Computed values

1. Li2MoBr6 in R-3, no. 148, element: Mo: r2SCAN+U+V mean U by linear response in r2SCAN 3.15 eV, mean V to the ligands by linear response in r2SCAN 0.05 eV
2. NaSrVF6 in P2_12_12_1, no. 19, element: V: r2SCAN+U+V mean U by linear response in r2SCAN 5.10 eV, mean V to the ligands by linear response in r2SCAN 2.28 eV